First-principles data

| Formula | Case | Method | Remark | log10 of the forward rate constant in s⁻¹ at 200 °C | log10 of the forward rate constant in s⁻¹ at 300 °C | log10 of the forward rate constant in s⁻¹ at 400 °C | log10(k_rev/s⁻¹) at 300 °C, per site at unit coverages | log10 of the reactive uptake coefficient at 300 °C, excluding site blocking by the layer |
|---|---|---|---|---|---|---|---|---|
| HCOOH* dissociation to CHOH* + O* on Cl/Rh(211) with 5.6 Cl atoms/nm² | periodic surface cell of 1.07 square nanometres | harmonic transition-state theory on r²SCAN+rVV10//rev-vdW-DF2 | the same calculation in rev-vdW-DF2 missed its lab check on clean surfaces' barriers; the barrier may be too high, as the path starts above the reactants' lowest state; the slab's lower magnetic state isn't used | -4.8 | -1.9 | 0.2 | 4.1 | -12.2 |